Calculated properties

At the DFT (PBEsol) level, a neutral Sn-site vacancy in Zn₂Sn₃O₈ (P6₃mc, no. 186) (26-atom supercell) shows a net spin moment of the cell of 4 μB and a largest spin moment on one atom of 0.640 μB.
At the WC level, Si₂CGe (P3m1, no. 156) shows a density of states within about 0.4 eV of the Fermi level of 0.151 states/eV per atom.
At the DFT (PBEsol) level, the neutral H interstitial in Na₃AuS₂ (R3̄c, no. 167) (24-atom supercell) shows a largest shift of a host atom of 0.185 Å.
According to rSCAN, NaBiS₂(112̄0) surface (R3̄m, no. 166) (12.2 Å slab) (remark: doubtful: it includes the strain energy of another functional's geometry) has a surface energy of 0.5 J/m².
According to hybrid DFT (HSE06), SnGeTe₂(010) surface (Cm, no. 8) (8.6 Å slab) has a computed band gap of 0.8 eV.
According to DFT-LDA, a substitutional B impurity at the Si site in cristobalite SiO₂ (P4₁2₁2, no. 92) (doped with 12.5% boron) has a lattice constant a of 4.869 Å, a lattice constant c of 6.676 Å, a mean distance from the doped site to its 4 nearest neighbours of 1.446 Å and a change in volume per atom of -6.070 %.
At the PBE+D3(BJ) level, a substitutional P impurity at the Te site (next to 3 In) in InGaSeTe (P3m1, no. 156) (doped with 25% phosphorus) (remark: doubtful) shows a net spin moment of the cell of 0.120 μB and a largest spin moment on one atom of 0.054 μB.
At the DFT (r2SCAN) level, the neutral H interstitial in stannite Cu₂CdSnS₄ (32-atom supercell) shows a largest shift of a host atom of 0.652 Å.
According to r²SCAN+rVV10, a 2D sheet of 1T-HfSe₂ (2 layers thick) has an electron affinity of 5.1 eV.
According to HSE06@PBE, a 2D sheet of WMoTe₄ (Cm, no. 8) (3 layers thick) has a computed band gap of 1.2 eV.
At the DFT (r2SCAN) level, Hf4Ti4C5 (C2/m) shows a mean distance from Hf to its 3 nearest neighbours of 2.229 Å and a mean distance from Ti to its 3 nearest neighbours of 2.166 Å.
According to DFT (PBE), VNbO4 (Imm2) has a largest spin moment on one atom of 1.604 μB.
According to hybrid DFT (HSE06), SiGeO₄ (Pnc2, no. 30) has a computed widest gap near the Fermi level of 4.837 eV and a computed gap between filled and empty levels of 4.837 eV.
According to DFT (PBEsol), Zn2SnO4 (Pbam) has a formation energy of -1.6 eV per atom.
At the DFT (PBEsol) level, Al₃BAs₄ (P4̄3m, no. 215) shows a volume of 20 Å³ per atom.
According to HSE06@PBE, a (100) film of PdPtS2 (about 9 Å thick ({101} on the underlying tetragonal axes)) has a computed smallest direct gap of 1.143 eV.
At the DFT (PBE) level, InAlAsSb(112̄0) surface (R3m, no. 160) (7.9 Å slab) shows a mean distance to the nearest neighbour of 2.673 Å, a distance between the film's outermost nuclei of 6.186 Å and a shortest distance between two atoms of 2.475 Å.
At the DFT (PBEsol) level, a substitutional N impurity at the O site in geikielite (MgTiO₃) (doped with 4.17% nitrogen) shows a net spin moment of the cell of 0.999 μB and a largest spin moment on one atom of 0.500 μB.
According to DFT (PBEsol), YSc₂N₃(101̄0) surface (P3̄m1, no. 164) (11.3 Å slab) has a mean distance to the nearest neighbour of 2.130 Å, a distance between the film's outermost nuclei of 9.763 Å and a shortest distance between two atoms of 1.983 Å.
According to MACE-MPA-0 (machine-learned potential), the (11-20) surface of BeGePAs (R3m) (5.7 Å film) has a surface energy of 0.6 J/m².
According to DFT (PBEsol), InGa₂PSb₂(010) surface (Imm2, no. 44) (6.4 Å slab) has a mean distance to the nearest neighbour of 2.565 Å, a distance between the film's outermost nuclei of 4.976 Å and a shortest distance between two atoms of 2.437 Å.
According to DFT (PBE), KCaCO₃F(112̄0) surface (P6̄m2, no. 187) (7.7 Å slab) has a mean distance to the nearest neighbour of 1.788 Å, a distance between the film's outermost nuclei of 7.282 Å and a shortest distance between two atoms of 1.275 Å.
According to DFT (PBEsol), a neutral Ti-site vacancy (site 2 of 2) in ZrTi₃Si₈ (Amm2, no. 38) (36-atom supercell) has a density of states within about 0.4 eV of the Fermi level of 0.269 states/eV per atom.
According to DFT (PBEsol), Sc₄AlN₅ (Immm, no. 71) has a lattice constant a of 3.103 Å, a lattice constant b of 4.439 Å and a lattice constant c of 15.50 Å.
At the PET-MAD-S 1.6 (machine-learned potential) level, BaSrTi₂O₆ (R3m, no. 160) (remark: doubtful: the cell and its end members may not have kept one structure) shows an energy of mixing from BaTiO3 and SrTiO3 in the R3m structure of 9.581 meV/atom.
At the DFT (PBEsol) level, In₃GaSe₄ (I4̄2m, no. 121) shows a volume of 26 Å³ per atom.
At the DFT (PBEsol) level, HfSnS₄(010) surface (Pc, no. 7) (18.9 Å slab) shows a computed smallest direct gap of 0.544 eV.
According to DFT (PBEsol), TaNbAsP(010) surface (Imm2, no. 44) (5.1 Å slab) has a mean distance to the nearest neighbour of 2.499 Å, a distance between the film's outermost nuclei of 3.403 Å and a shortest distance between two atoms of 2.446 Å.
According to hybrid DFT (HSE06), the neutral H interstitial in K₃TaNb₂O₉ (Amm2, no. 38) (30-atom supercell) has a computed widest gap near the Fermi level of 3.022 eV and a computed gap between filled and empty levels of 0.000 eV.
At the DFT (PBEsol) level, Bi₂O₂Se(101) surface (I4/mmm, no. 139) (11.1 Å slab) shows an ionization energy of 4.6 eV. Experiment gives Bi2O2Se (I4/mmm) an ionisation energy of 5.1 eV (n-type, valence band level).
According to PET-OMAD-S (machine-learned potential), Zr2TiC3 (Immm) has a formation energy of -0.9 eV per atom.
According to DFT (r2SCAN), PtNiSi₂(110) surface (Pmc2₁, no. 26) (8.8 Å slab) has a surface energy of 1.4 J/m².